| Compound | Symmetry | Case | Functional | Remark | Result |
|---|---|---|---|---|---|
| ZnTi(BO3)2 | P21/c | B vacancy | r2SCAN with HSE06 band edges | - | transition level above valence band (+3/+2) 0.27 eV; transition level below conduction band (+3/+2) 4.11 eV; transition level above valence band (+2/+1) 1.35 eV; transition level below conduction band (+2/+1) 3.03 eV; transition level above valence band (+1/0) 1.56 eV; transition level below conduction band (+1/0) 2.82 eV |
| BaLaAuSeS2 | Cmcm | Se vacancy | DD-RSH-CAM | further charges may be stable | transition level above valence band (+2/0) 0.91 eV; transition level below conduction band (+2/0) 1.80 eV; transition level above valence band (0/-2) 2.63 eV; transition level below conduction band (0/-2) 0.08 eV |
| MgHgSi2P4 | I-4, No. 82 | V(Mg) center | r2SCAN with HSE06 band edges | further charges may be stable | transition level above valence band (+4/+3) 0.27 eV; transition level below conduction band (+4/+3) 1.93 eV; transition level above valence band (+3/-1) 0.45 eV; transition level below conduction band (+3/-1) 1.75 eV; transition level above valence band (-1/-2) 0.80 eV; transition level below conduction band (-1/-2) 1.40 eV |
| burpalite (Na2CaZrSi2O7F2) | - | S(F) center, site 4e at 0.37 0.13 0.99 | DFT-HSE06 | further charges may be stable | transition level above valence band (+3/+1) 1.61 eV; transition level below conduction band (+3/+1) 5.13 eV; transition level above valence band (+1/0) 2.49 eV; transition level below conduction band (+1/0) 4.25 eV; transition level above valence band (0/-1) 3.00 eV; transition level below conduction band (0/-1) 3.74 eV |